Simulation summary

According to SG4, RhPtSi in F-43m has a D(E) averaged from about 0.4 eV below to about 0.4 eV above EF of 0.326 states/eV per atom.
According to OFR2, a neutral B interstitial defect in LaYAl2 in Fm-3m (pure-element reservoirs, 32-atom supercell) (remark: doubtful: it includes the strain energy of another functional's geometry) has an E_f of 0.7 eV.
At the BLYP level, a neutral vacant Sn site in Cd3Sn3WO12 in R3 (cell size N_atoms = 38) shows a total spin magnetic moment of the cell of 4 μ_B and a highest spin magnetic moment among all atomic sites of 0.647 μ_B.
At the MACE-MPA-0 (machine-learned potential) level, Pb incorporated on the Ge sublattice in BaSrGeSe4 in P21/m (sublattice concentration 1/4) shows a substitution energy of 1.2 eV.
According to DSH, a neutral Mg interstitial in MgCd5Te6 in P2 (cell size N_atoms = 24) (remark: doubtful) has a total spin magnetic moment of the cell of 0.000 μ_B.
According to r2SCAN meta-GGA, a neutral vacant Ta site in LiTaIrAl in F-43m (cell size N_atoms = 32) has a mean radial displacement of the defect's first coordination shell (positive outward) of -0.330 Å and a maximum atomic displacement in the host lattice of 0.767 Å.
According to vdW-DF2, the (110) surface plane of Sc3Zr in P4/mmm (4.5 Å slab) has a D(E) averaged from about 0.2 eV below to about 0.2 eV above EF of 2.206 states/eV per atom.
According to HSE06 hybrid DFT, a neutral Si-on-Bi antisite defect in a sheet of SiBiTe3 (cell size N_atoms = 30) has an electron affinity of 5.0 eV.